Q: What does r²SCAN give for neutral Bᵢ in Sn₂Te₃ (R-3m, #166) (35-atom cell)?
A: The density of states within about 0.4 eV of the Fermi level is 0.442 states/eV per atom.

Task: estimate the LDA result for Ni_Co in Y₂CoAg (P4/mmm, #123) (1 in 8).
Answer: density of states within about 0.4 eV of the Fermi level 0.828 states/eV per atom, net spin moment of the cell 0.042 μB and largest spin moment on one atom 0.009 μB

Q: What does rSCAN give for TiTaCN (R3m)?
A: The density of states within about 0.4 eV of the Fermi level is 0.322 states/eV per atom.

Task: estimate the PBEsol result for neutral Vac_Co (site 4 of 4) in Ta₂NbWCo₈ (P3m1, #156) (36-atom cell).
Answer: density of states within about 0.4 eV of the Fermi level 1.428 states/eV per atom, spin polarisation near the Fermi level -3.79 %, net spin moment of the cell 5.871 μB and largest spin moment on one atom 0.769 μB